Calculated properties

hybrid DFT (HSE06) gives interstitial Au in beta-Si3N4 (P63/m) (charge -2, spin 1/2, about Cs symmetry, nucleus: N with 3 Si at 1.69 to 1.82 Å, 1.82 Å from the atom with the most spin, mean of 2 alike) (remark: this charge is never the stable one) a p-projected spin magnetization within the atom's PAW sphere of 0.018 electrons. hybrid DFT (HSE06) gives Mg on Sn's site in rutile SnO2 (P42/mnm) (charge 0, spin 1, about C2v symmetry, nucleus: O with 2 Sn at 2.15 to 2.18 Å and 1 Mg at 2.22 Å, with the most spin, mean of 2 alike) a p-projected spin magnetization within the atom's PAW sphere of 0.719 electrons. hybrid DFT (HSE06) predicts that the (N$_\text{O}$–N$_\text{O}$) defect complex in alpha-quartz SiO$_2$ (P3$_2$21) (charge +1, spin 1/2, about C1 symmetry, nucleus: N with 1 N at 1.38 Å and 2 Si at 1.81 to 1.87 Å, part of the defect and with the most spin) has a p-projected spin magnetization within the atom's PAW sphere of 0.305 electrons. hybrid DFT (HSE06) gives Co$_\text{Hf}$ in monoclinic HfO$_2$ (charge -1, spin 2, about C1 symmetry, nucleus: O with 1 Co at 1.93 Å and 2 Hf at 2.07 to 2.12 Å, 1.93 Å from the atom with the most spin) a p-projected spin magnetization within the atom's PAW sphere of 0.153 electrons.